Calculations on a C atom (bonded to O and W; one of 6 alike) of intact adsorbed W(CO)6 on hydroxylated monoclinic ZrO2 (-111) facet with 4.5 μ-OH groups per nm² (coverage 0.75 per nm²) with r2SCAN ΔSCF on r2SCAN+rVV10 geometries (remark: its lab check passed, but had no case like this; less sure, as electrons probably drifted into a level that the hole pulls down) yield a C 1s binding energy (referenced to the vacuum level of the adsorbate-free surface, calibrated to one measured line) of 292.77 eV. With r2SCAN ΔSCF on r2SCAN+rVV10 geometries, we obtain for a C atom (bonded to 3 H and C; one of 2 alike) of intact adsorbed Ru(EtCp)2 on bare Cu(100) (coverage 0.99 per nm²) (remark: its lab check passed, but had no case like this; partly dissociated, with a bond stretched by over 18%) a BE(C 1s) relative to the Fermi edge with single-line experimental calibration of 285.21 eV.